Bi2Fe [I4/mcm, #140] by r2SCAN meta-GGA => energy difference ΔE = E(AFM) − E(FM) with both states in the same structure -37.3 meV per magnetic atom, Δ(E_↑↓ − E_↑↑) per 1% increase in cell volume -2.85 meV per magnetic atom, FM/AFM ratio of local magnetic moment magnitudes 0.99, relative volume difference between parallel and antiparallel spin alignments (parallel minus antiparallel) -0.96 %